Simulation summary

compound  system  functional  remark  oxygen-17 quadrupolar coupling C_Q [MHz]
amorphous InGaZnO4 of low density (4.75 g/cm³)  O atom (bonded to 1 In, 1 Ga and 1 Zn; 2.76 Å from the defect) at an O vacancy holding two H (charge 0; as two H on metals; the missing O was bonded to 1 In and 3 Zn; nearest metals Zn at 1.9 Å, In at 2.0 Å, Zn at 2.1 Å, Zn at 2.9 Å and Zn at 3.1 Å)  HSE06 on r2SCAN geometries  such values missed their lab check; a learned potential made the glass  4.94